Computed values

SeTe$_{4}$Zn$_{5}$ (No. 156), Si incorporated on the Te sublattice
functional: r²SCAN+rVV10, against HSE06's band edges
defect acceptor level above the valence band edge: 0.38 eV
depth of the defect's deepest level from the nearer band edge: 0.38 eV

S$_{4}$SeZn$_{5}$ (No. 119)
functional: DD-r²SCANH with spin-orbit coupling
theoretical band gap E$_{g}$: 3.5 eV

BPSi$_{2}$ (No. 122)
functional: r²SCAN+rVV10
bulk modulus: 127 GPa

o-B$_{3}$Ni$_{4}$, interstitial B
functional: r2SCAN meta-GGA
remark: with the framework broken
B–host binding energy for a single guest atom: -1.77 eV

gallium molybdenum oxide (Ga$_{2}$MoO$_{6}$) (No. 136), interstitial Ag
functional: the study of a defect in HSE06 (with r²SCAN's lattice and size correction)
deepest defect level from the nearest band edge (HSE06): 0.90 eV

Zr$_{4}$CoCu$_{3}$ intermetallic (No. 25)
functional: r2SCAN meta-GGA
ρ$_{calc}$: 7.38 g cm⁻³
decomposition energy (negative if stable): 36 meV per atom
cohesion energy: 5.05 eV/atom
DOS at the Fermi level: 0.63 per eV per atom

Ti3FeAs2 (P-4m2)
functional: r2SCAN meta-GGA
ρ$_{calc}$: 6.37 g cm⁻³
decomposition energy (negative if stable): 47 meV per atom
DOS at the Fermi level: 0.72 per eV per atom

Mg$_{6}$AuIn$_{3}$ intermetallic (No. 11), (100)-oriented surface
functional: r2SCAN meta-GGA
surface energy per unit area: 0.7 J/m^2

rubidium strontium niobium oxide (RbSr$_{2}$Nb$_{3}$O$_{10}$) (No. 123)
functional: r2SCAN meta-GGA
electronic part of the relative permittivity at the r²SCAN level: 4.19

chalcopyrite Sb$_{2}$SiZn(101) slab
functional: r2SCAN meta-GGA
surface energy per unit area: 0.6 J/m^2

WO3 (P4/nmm)
functional: r2SCAN meta-GGA
enthalpy of formation: -2.3 eV/atom
experiment: WO3 (P21/c): formation enthalpy = -200 kcal/mol, or -2.17 eV/atom

CN$_{5}$Ti$_{6}$ (No. 12)
functional: r2SCAN meta-GGA
bulk modulus: 288 GPa